Simulation summary

1. La2O3 (P-3m1, #164), -2.4% biaxial strain parallel to (10-10): HSE06@PBE theoretical band gap 5.5 eV; vs experimental value: unstrained La2O3 (P-3m1): band gap = 5.4 eV
2. Sn2HfTiO6 (Pmm2): r²SCAN theoretical band gap 1.9 eV
3. MoSeTe (P-6m2, #187): LDA theoretical band gap 0.5 eV
4. NbTaO4 (Pmn2_1, #31): HSEsol theoretical band gap 0.0 eV
5. MoS2, freestanding sheet: GGA-PBEsol theoretical band gap 0.0 eV
6. GaAs (F-43m, #216), with the lattice vectors of GaP: HSEsol theoretical band gap 1.8 eV; vs experimental value: unstrained GaAs (sphalerite, F-43m): band gap = 1.43 eV (at Γ)
7. Ni3Au3Mn2 (P-4m2, #115): LDA theoretical band gap 0.0 eV
8. Cu2TiHfGe2 (Cmmm, #65): GGA-PBE theoretical band gap 0.0 eV
9. Li3Na3Sb2 (P3m1, #156): GW (G0W0 from PBE) theoretical band gap 1.5 eV
10. AgLa3GeS7 (P6_3, #173), biaxially strained by +2% in the (0001) plane, cell otherwise fixed: HSE06@PBE theoretical band gap 3.5 eV; vs experimental value: unstrained AgLa3GeS7 (hexagonal, P63): band gap = 2.5 eV
11. orthorhombic SiSe2: HSE06@PBE theoretical band gap 2.6 eV; vs experimental value: SiSe2 (phase not stated): band gap = 2.4 eV
12. PdNi3Ge2Si2 (Pm): PW91 theoretical band gap 0.0 eV